{"compound": "monoclinic HfO2", "space_group": "P21/c", "system": "interstitial Co, net spin 1 μB at charge +2 and 2 μB at charge +1", "method": "HSE06", "remark": "a lower electronic state was found; such barriers missed their lab check, and real ones can be far lower", "classical capture barrier from the configuration-coordinate curves (electron capture at charge +2) [eV]": 0.39, "Marcus capture barrier (electron capture at charge +2) [eV]": 0.34}
{"compound": "α-quartz O2Si", "space_group": "P3221", "system": "vacancy–phosphorus complex (VO–PSi), total spin moment of 1 μB in the +2 charge state and 0 μB in the +1 charge state, with a metastable structure in the +1 charge state", "method": "HISS", "remark": "from an extrapolated curve; such barriers missed their lab check, and real ones can be far lower", "classical capture barrier from the configuration-coordinate curves (electron capture at charge +2) [eV]": 2.32}
{"compound": "corundum (Al2O3)", "system": "sulfur-for-oxygen substitution (SO), total magnetization (μB): 1 for q = +1, 0 for q = 0", "method": "HISS", "remark": "one charge is never the lowest (negative U); such barriers missed their lab check, and real ones can be far lower", "classical capture barrier from the configuration-coordinate curves (hole capture at charge 0) [eV]": 0.24, "Marcus capture barrier (hole capture at charge 0) [eV]": 0.19}
{"compound": "GaInO4Zn", "space_group": "P2/m", "system": "phosphorus-for-oxygen substitution (PO), cation-ordered structure, O site coordinated by 3 In + 1 Zn, average distance 2.12 Å, total magnetic moment 0 μB for q = +7 and 1 μB for q = +6, metastable configuration for q = +7", "method": "r2SCAN", "remark": "it has rearranged away from the named sites; one charge is never the lowest (negative U); an unsure charge correction; one vibration describes it poorly; one charge would lose its carrier to a band; from an extrapolated curve; such barriers missed their lab check, and real ones can be far lower", "classical capture barrier from the configuration-coordinate curves (electron capture at charge +7) [eV]": 0.21, "Marcus capture barrier (electron capture at charge +7) [eV]": 0.18, "Marcus capture barrier (hole capture at charge +6) [eV]": 0.60}
{"compound": "β-N4Si3", "space_group": "P63/m", "system": "arsenic-for-nitrogen substitution (AsN), N site surrounded by 3 Si atoms averaging 1.73 Å away, m_tot(q = +1) = 1 μB, m_tot(q = 0) = 0 μB, q = 0 not in its ground-state configuration", "method": "r2SCAN", "remark": "one charge is never the lowest (negative U); such barriers missed their lab check, and real ones can be far lower", "classical capture barrier from the configuration-coordinate curves (electron capture at charge +1) [eV]": 1.83, "Marcus capture barrier (electron capture at charge +1) [eV]": 2.01, "classical capture barrier from the configuration-coordinate curves (hole capture at charge 0) [eV]": 0.46, "Marcus capture barrier (hole capture at charge 0) [eV]": 0.35}
{"compound": "β-Ga2O3", "space_group": "C2/m", "system": "iron-for-gallium substitution (FeGa), 6-fold O-coordinated Ga site, mean distance 2.00 Å, total magnetic moment 5 μB for q = 0 and 4 μB for q = -1", "method": "HISS", "remark": "the host also self-traps holes; this level is far from its measurements; such barriers missed their lab check, and real ones can be far lower", "classical capture barrier from the configuration-coordinate curves (hole capture at charge -1) [eV]": 2.14, "Marcus capture barrier (hole capture at charge -1) [eV]": 2.17}
{"compound": "bixbyite In2O3", "space_group": "Ia-3", "system": "gallium-for-indium substitution (GaIn), 6-fold O-coordinated In site, mean distance 2.18 Å, total magnetic moment 1 μB for q = +1 and 0 μB for q = 0", "method": "DD-r2SCAN", "remark": "the host also self-traps holes; from an extrapolated curve; such barriers missed their lab check, and real ones can be far lower", "classical capture barrier from the configuration-coordinate curves (hole capture at charge 0) [eV]": 0.01, "Marcus capture barrier (hole capture at charge 0) [eV]": 0.03}
{"compound": "Si2N2O", "space_group": "Cmc21", "system": "Sn on Si's site, net spin 0 μB at charge 0 and 1 μB at charge -1", "method": "HSE06", "remark": "one charge is never the lowest (negative U); such barriers missed their lab check, and real ones can be far lower", "classical capture barrier from the configuration-coordinate curves (electron capture at charge 0) [eV]": 0.00, "Marcus capture barrier (electron capture at charge 0) [eV]": 0.00, "Marcus capture barrier (hole capture at charge -1) [eV]": 1.77}
{"compound": "monoclinic O2Zr", "system": "osmium-for-zirconium substitution (OsZr), total spin moment of 1 μB in the -3 charge state and 0 μB in the -4 charge state, with a metastable structure in the -3 charge state", "method": "HSE06", "remark": "one charge is never the lowest (negative U); such barriers missed their lab check, and real ones can be far lower", "classical capture barrier from the configuration-coordinate curves (electron capture at charge -3) [eV]": 0.02, "Marcus capture barrier (electron capture at charge -3) [eV]": 0.02}
{"compound": "wurtzite GaN", "space_group": "P63mc", "system": "rhodium-for-gallium substitution (RhGa), total magnetization (μB): 2 for q = 0, 3 for q = -1", "method": "HSE06", "remark": "such barriers missed their lab check, and real ones can be far lower", "classical capture barrier from the configuration-coordinate curves (electron capture at charge 0) [eV]": 0.10, "Marcus capture barrier (electron capture at charge 0) [eV]": 0.11, "Marcus capture barrier (hole capture at charge -1) [eV]": 0.76}
{"compound": "4H-CSi", "system": "carbon interstitial (C_{i}), total magnetization (μB): 1 for q = -1, 0 for q = -2", "method": "r2SCAN", "remark": "such barriers missed their lab check, and real ones can be far lower", "classical capture barrier from the configuration-coordinate curves (electron capture at charge -1) [eV]": 0.01, "Marcus capture barrier (electron capture at charge -1) [eV]": 0.01, "Marcus capture barrier (hole capture at charge -2) [eV]": 2.29}
{"compound": "diamond cubic Si", "system": "tin–platinum complex (SnSi–PtSi), total magnetization (μB): 1 for q = +1, 0 for q = 0", "method": "HISS", "remark": "the spin is unsure; from an extrapolated curve; such barriers missed their lab check, and real ones can be far lower", "classical capture barrier from the configuration-coordinate curves (hole capture at charge 0) [eV]": 0.23}
{"compound": "wurtzite ZnO", "space_group": "P63mc", "system": "N on O's site, net spin 2 μB at charge +3 and 1 μB at charge +2", "method": "r2SCAN", "remark": "one charge is never the lowest (negative U); one charge would lose its carrier to a band; such barriers missed their lab check, and real ones can be far lower", "classical capture barrier from the configuration-coordinate curves (hole capture at charge +2) [eV]": 0.32}
{"compound": "wurtzite AlN", "space_group": "P63mc", "system": "carbon interstitial defect (C_{i}), total spin moment of 1 μB in the -1 charge state and 0 μB in the -2 charge state, with a metastable structure in the -2 charge state", "method": "r2SCAN", "remark": "such barriers missed their lab check, and real ones can be far lower", "classical capture barrier from the configuration-coordinate curves (electron capture at charge -1) [eV]": 0.02, "Marcus capture barrier (electron capture at charge -1) [eV]": 0.01, "Marcus capture barrier (hole capture at charge -2) [eV]": 2.40}
{"compound": "hexagonal La2O3", "system": "zirconium-for-lanthanum substitution (ZrLa), total spin moment of 0 μB in the +1 charge state and 1 μB in the 0 charge state, with a metastable structure in the +1 charge state", "method": "r2SCAN", "remark": "from an extrapolated curve; such barriers missed their lab check, and real ones can be far lower", "classical capture barrier from the configuration-coordinate curves (electron capture at charge +1) [eV]": 0.10, "Marcus capture barrier (electron capture at charge +1) [eV]": 0.12}